{"formula": "ZrCuGe2", "sg": "P4/nmm", "case": "(001) surface, ending in half a plane of Ge over Zr", "xc": "r2SCAN", "surface energy σ [J/m^2]": 1.5}
{"formula": "hexagonal B2 Co3 Hf1", "sg": "P6/mmm", "case": "(0001) face, half a layer of HfB2 termination above 3 Co", "xc": "r2SCAN", "surface energy σ [J/m^2]": 3.5}
{"formula": "rhombohedral Cd2 Hg1 O3", "sg": "R-3m", "case": "(01-12) face, Cd termination above O", "xc": "r2SCAN", "surface energy σ [J/m^2]": 1.1}
{"formula": "tetragonal Fe2 Gd1 Si2", "sg": "I4/mmm", "case": "(001) face, half a layer of Gd termination above Si", "xc": "r2SCAN", "surface energy σ [J/m^2]": 2.0}
{"formula": "tetragonal As1 Si1 Ta1", "sg": "P4/nmm", "case": "(100) face, As1 Si1 Ta1 termination above As1 Si1 Ta1", "xc": "r2SCAN", "surface energy σ [J/m^2]": 2.0}
{"formula": "tetragonal Au1 Ti1", "sg": "P4/mmm", "case": "(001) face, half a layer of Au termination above Ti", "xc": "r2SCAN", "surface energy σ [J/m^2]": 1.9}
{"formula": "monoclinic Mg4 Mn1 O5", "sg": "C2/m", "case": "(101) face, Mg4 Mn1 O5 termination above Mg4 Mn1 O5", "xc": "r2SCAN+U", "surface energy σ [J/m^2]": 1.0}
{"formula": "monoclinic Ni3 Pd7", "sg": "C2/m", "case": "(11-2) face, Ni3 Pd7 termination above Ni3 Pd7", "xc": "r2SCAN", "surface energy σ [J/m^2]": 1.5}
{"formula": "monoclinic Hf1 N4 Sc5", "sg": "C2/m", "case": "(20-1) face, half a layer of Sc termination above 2 N", "xc": "r2SCAN", "surface energy σ [J/m^2]": 2.1}
{"formula": "tetragonal As2 Ca1 Fe2", "sg": "I4/mmm", "case": "(001) face, half a layer of Ca termination above As", "xc": "r2SCAN", "surface energy σ [J/m^2]": 0.6}
{"formula": "MgHgTe2", "sg": "R3m", "case": "(11-20) surface, ending in MgHgTe2 over MgHgTe2", "xc": "r2SCAN+rVV10", "surface energy σ [J/m^2]": 0.4}
{"formula": "tetragonal O4 V1 Zr1", "sg": "I41/a", "case": "(112) face, O termination above 2 O", "xc": "r2SCAN+U", "surface energy σ [J/m^2]": 1.1}